Simulation summary

rMS-RPBEl predicts that RhSb3Se6S2 (C2/m) (remark: doubtful: it includes the strain energy of another functional's geometry) has a ΔH_mix relative to RhSb3S8 (R-3m) and RhSb3Se8 (R-3m) of 1.686 meV/atom. DFT (r2SCAN) predicts that the (110) surface of Co2Pt2Cu (Imm2) (6.4 Å film) has a net magnetic moment μ of 0.95 μB per atom. DFT (r2SCAN) gives the (110) surface of Sr2Ca2In2N (I41/amd) (3.6 Å film) a work function φ of 2.31 eV. DFT (PBEsol) predicts that a neutral aluminum vacancy defect (site 3 of 3) in tetragonal Al6PAs5 (P-4m2) (48-atom cell) (remark: doubtful: the cell, or its vacuum, may be too small for this result) has a calculated widest gap in the density of states around EF of 0.804 eV. SevenNet-l3i5 (machine-learned potential) gives rhombohedral Hf3N2(10-11) (R-3c) (4.6 Å film) a surface energy σ of 1.41 J/m^2. DFT (r2SCAN) predicts that orthorhombic Al2CoY(001) (Cmcm) (14.0 Å film) has a mean distance to the closest neighbouring atom of 2.492 angstrom, a separation of the film's two opposite outermost atomic planes of 12.89 angstrom and a minimum nearest-neighbour distance of 2.357 angstrom. PBEsol+DMFT gives trigonal Ti2TaO6(11-20) (P-31m) (9.9 Å film) a largest persistent d-electron local moment in the paramagnet of 0.467 μ_B, a max. instantaneous d moment of 1.295 μ_B and a mass enhancement m*/m of 1.613. PET-OMat-S (machine-learned potential) gives monoclinic Zr7HfS4 (Cm) a B0 of 114 GPa.